Computed values

4H-SiC (P63mc), N on C's site next to a vacancy of C, on the hexagonal site of C and the quasi-cubic site of C, net spin 0 μB at charge +3 and 1 μB at charge +2, in a metastable form at charge +2
functional: HISS
remark: the pair isn't bound at some charges; such barriers missed their lab check, and real ones can be far lower
Marcus capture barrier (electron capture at charge +3): 0.88 eV
classical capture barrier from the configuration-coordinate curves (hole capture at charge +2): 0.29 eV
Marcus capture barrier (hole capture at charge +2): 0.29 eV

wurtzite ZnO (P63mc), N on O's site next to interstitial H, net spin 1 μB at charge +3 and 0 μB at charge +2
functional: DD-r²SCAN
remark: one charge is never the lowest (negative U); the pair isn't bound at some charges; such barriers missed their lab check, and real ones can be far lower
Marcus capture barrier (electron capture at charge +3): 0.33 eV
classical capture barrier from the configuration-coordinate curves (hole capture at charge +2): 0.06 eV
Marcus capture barrier (hole capture at charge +2): 0.06 eV